First-principles data

1. PtBaI6 in C2/c: r2SCAN bulk modulus 15 GPa
2. MgHgZn2Te4 in I-42m: r²SCAN+rVV10 bulk modulus 46 GPa
3. TiGdNaO4 in Pbcm: r²SCAN+U bulk modulus 117 GPa
4. Pd3Co2 in R-3m: r2SCAN bulk modulus 175 GPa
5. SiSe in Cmc21: r2SCAN bulk modulus 22 GPa
6. ordered ScIn0.5Al0.5 in Fm-3m: r2SCAN bulk modulus 77 GPa
7. half-Heusler LiCaP in F-43m: r2SCAN bulk modulus 44 GPa
8. Ti3C2H in R3m: r2SCAN bulk modulus 192 GPa
9. AgSbTe in Pnma: r²SCAN+rVV10 bulk modulus 42 GPa
10. ordered Cd0.75Zn0.25Se in P-43m: r²SCAN+rVV10 bulk modulus 57 GPa
11. Cu6Sr2P5 in I4/mmm: PBEsol bulk modulus 105 GPa
12. Ga3Fe2Mn in C2/m: r2SCAN bulk modulus 128 GPa
13. CrNi2S4 in Cm: r2SCAN bulk modulus 81 GPa
14. PdDy2Ge in P2_1/m: r2SCAN bulk modulus 88 GPa
15. Cu2FeO4 in Imma: r²SCAN+U+rVV10 bulk modulus 168 GPa
16. Ca3Li4Si2N6 in C2/m: r2SCAN bulk modulus 107 GPa